Simulation summary

We ran PBE on Sc2Pt in I4/mcm and found that its crystallographic density Dx is 7.56 g cm⁻³, its crystal binding energy relative to isolated atoms is 5.46 eV per atom and its density of states at the Fermi energy is 1.69 per eV per atom. We ran r2SCAN on NaH in F-43m and found that its crystallographic density Dx is 1.14 g cm⁻³, its signed distance to the hull of all other phases (positive above) is 69 meV per atom and its crystal binding energy relative to isolated atoms is 1.93 eV per atom. Experiment gives NaH (Fm-3m) a cohesive energy of 1.98 eV per atom. Experiment gives NaH (rock-salt, Fm-3m) a density of 1.4 g/cm³. We ran r²SCAN+U on CoFeAlO4 in Imma and found that its crystallographic density Dx is 4.84 g cm⁻³ and its signed distance to the hull of all other phases (positive above) is 71 meV per atom. We ran r²SCAN+U+rVV10 on FeMoI4Cl in C2/m and found that its crystallographic density Dx is 4.98 g cm⁻³ and its signed distance to the hull of all other phases (positive above) is 39 meV per atom. We ran r²SCAN+U on CoHfF6 in P312 and found that its crystallographic density Dx is 5.42 g cm⁻³ and its signed distance to the hull of all other phases (positive above) is 27 meV per atom. We ran PBE on BaBeNH in Pmc21 and found that its crystallographic density Dx is 4.15 g cm⁻³, its signed distance to the hull of all other phases (positive above) is 125 meV per atom, its crystal binding energy relative to isolated atoms is 3.96 eV per atom and its density of states at the Fermi energy is 0.03 per eV per atom. We ran r2SCAN on Ti2Pd2Sn in P4/mbm and found that its crystallographic density Dx is 8.36 g cm⁻³, its signed distance to the hull of all other phases (positive above) is 73 meV per atom, its crystal binding energy relative to isolated atoms is 4.70 eV per atom and its density of states at the Fermi energy is 0.62 per eV per atom. We ran PBE on LaPt2B in P6222 (spin polarization neglected) and found that its crystallographic density Dx is 12.49 g cm⁻³, its crystal binding energy relative to isolated atoms is 6.31 eV per atom and its density of states at the Fermi energy is 0.28 per eV per atom. We ran PBE on Ta2OsRh in P4/mmm and found that its crystallographic density Dx is 16.86 g cm⁻³, its crystal binding energy relative to isolated atoms is 7.94 eV per atom and its density of states at the Fermi energy is 0.95 per eV per atom. When NaMgSb in P4/nmm is calculated with PBE, the crystallographic density Dx is 3.35 g cm⁻³, the signed distance to the hull of all other phases (positive above) is -112 meV per atom and the crystal binding energy relative to isolated atoms is 2.28 eV per atom. We ran r2SCAN on ZrPtBe in Pnma and found that its crystallographic density Dx is 10.82 g cm⁻³, its signed distance to the hull of all other phases (positive above) is -13 meV per atom, its crystal binding energy relative to isolated atoms is 5.97 eV per atom and its density of states at the Fermi energy is 0.52 per eV per atom. We ran r2SCAN on TbMg2Ru in P4mm and found that its crystallographic density Dx is 6.13 g cm⁻³ and its density of states at the Fermi energy is 0.442 per eV per atom. We ran r2SCAN on BaMg3ThN4 in R-3m and found that its crystallographic density Dx is 5.87 g cm⁻³, its signed distance to the hull of all other phases (positive above) is 134 meV per atom and its crystal binding energy relative to isolated atoms is 4.60 eV per atom. When Ni3Fe2Te2O12 in R3 is calculated with r2SCAN, the crystallographic density Dx is 6.12 g cm⁻³ and the signed distance to the hull of all other phases (positive above) is 38 meV per atom. When CePt3 in Pm-3m is calculated with r2SCAN, the crystallographic density Dx is 16.90 g cm⁻³, the signed distance to the hull of all other phases (positive above) is -34 meV per atom, the crystal binding energy relative to isolated atoms is 6.26 eV per atom and the density of states at the Fermi energy is 0.51 per eV per atom. When UO2(OH)2 in Aea2 is calculated with r²SCAN+rVV10, the crystallographic density Dx is 6.00 g cm⁻³, the signed distance to the hull of all other phases (positive above) is 62 meV per atom and the crystal binding energy relative to isolated atoms is 5.41 eV per atom. Experiment gives UO2(OH)2 (β, Pbca) a density of 5.73 g/cm³. We ran r2SCAN on BiPt3Se5 in R3 and found that its crystallographic density Dx is 9.90 g cm⁻³, its signed distance to the hull of all other phases (positive above) is 36 meV per atom, its crystal binding energy relative to isolated atoms is 3.95 eV per atom and its density of states at the Fermi energy is 0.30 per eV per atom. When HgSe in P42/m is calculated with r²SCAN+rVV10, the crystallographic density Dx is 7.73 g cm⁻³, the signed distance to the hull of all other phases (positive above) is 59 meV per atom and the crystal binding energy relative to isolated atoms is 1.92 eV per atom. As measured, HgSe (F-43m) has a cohesive energy of 344 kJ/mol, or 1.78 eV per atom (heats of formation). As measured, HgSe (tiemannite, F-43m) has a density of 8.24 g/cm³ (calculated from X-ray cell). When LiAsF6 in R-3 is calculated with r2SCAN, the crystallographic density Dx is 3.53 g cm⁻³, the signed distance to the hull of all other phases (positive above) is -133 meV per atom and the crystal binding energy relative to isolated atoms is 3.80 eV per atom. When Na2TiTeO6 in R-3 is calculated with r2SCAN, the crystallographic density Dx is 4.26 g cm⁻³, the signed distance to the hull of all other phases (positive above) is -39 meV per atom and the crystal binding energy relative to isolated atoms is 4.74 eV per atom. When KMgSb in P4/nmm is calculated with r2SCAN, the crystallographic density Dx is 3.21 g cm⁻³ and the crystal binding energy relative to isolated atoms is 2.45 eV per atom. We ran r²SCAN+rVV10 on Li2V3F8 in R-3m and found that its crystallographic density Dx is 3.51 g cm⁻³, its signed distance to the hull of all other phases (positive above) is 65 meV per atom and its crystal binding energy relative to isolated atoms is 4.97 eV per atom. We ran r2SCAN on La5Y4Mg11 in P4/mmm (spin polarization neglected) and found that its crystallographic density Dx is 3.82 g cm⁻³, its crystal binding energy relative to isolated atoms is 2.84 eV per atom and its density of states at the Fermi energy is 0.71 per eV per atom. When PbNi3O6 in P-31m is calculated with r²SCAN+U, the crystallographic density Dx is 6.70 g cm⁻³. We ran r2SCAN on MnPdF5 in P-1 and found that its crystallographic density Dx is 4.77 g cm⁻³, its signed distance to the hull of all other phases (positive above) is 48 meV per atom and its crystal binding energy relative to isolated atoms is 3.86 eV per atom. We ran r2SCAN on CaAu2InAl in P4/nmm and found that its crystallographic density Dx is 8.70 g cm⁻³, its crystal binding energy relative to isolated atoms is 3.58 eV per atom and its density of states at the Fermi energy is 0.43 per eV per atom. We ran r2SCAN on YbAlO3 perovskite and found that its crystallographic density Dx is 8.27 g cm⁻³, its signed distance to the hull of all other phases (positive above) is 23 meV per atom and its crystal binding energy relative to isolated atoms is 6.23 eV per atom. When Li5PrO4 in C2/m is calculated with r2SCAN, the crystallographic density Dx is 3.74 g cm⁻³ and the signed distance to the hull of all other phases (positive above) is 93 meV per atom. When Li5Mg4Hg in C2/m is calculated with r2SCAN, the crystallographic density Dx is 2.80 g cm⁻³, the signed distance to the hull of all other phases (positive above) is 11 meV per atom, the crystal binding energy relative to isolated atoms is 1.66 eV per atom and the density of states at the Fermi energy is 0.34 per eV per atom. We ran r²SCAN+U on CuNiF6 in P-1 and found that its crystallographic density Dx is 4.56 g cm⁻³. When Eu2HClF2 in Pmn21 is calculated with r2SCAN, the crystallographic density Dx is 6.08 g cm⁻³, the signed distance to the hull of all other phases (positive above) is 71 meV per atom and the crystal binding energy relative to isolated atoms is 4.50 eV per atom. We ran r2SCAN on LaFeH7 in R3m and found that its crystallographic density Dx is 4.83 g cm⁻³, its signed distance to the hull of all other phases (positive above) is -8 meV per atom and its crystal binding energy relative to isolated atoms is 3.11 eV per atom.